{"compound": "diamond cubic silicon", "system": "Al_Si-Coᵢ, charge 0, spin 1, about C3v symmetry, nucleus: Si with 4 Si at 2.35 to 2.36 Å, 4.58 Å from the atom with the most spin, mean of 3 alike", "method": "r2SCAN on HSE06 geometries", "remark": "the isotropic part lacks core polarization", "²⁹Si a_iso [MHz]": -4.51, "²⁹Si anisotropic hyperfine parameter b (with A∥ = a + 2b) [MHz]": -0.66}